Calculated properties

Task: estimate the r²SCAN result for ZnRu2Ge [Fm-3m, no. 225].
Answer: unscreened plasma energy of free electrons 6.98 eV, lowest plasmon 1.88 eV, width of clear window above plasmon 0.00 eV, sunlight absorbed by an opaque piece 36 %, daylight through a 10 nm film 40 % and mean interband ε2 from 800 to 2500 nm 12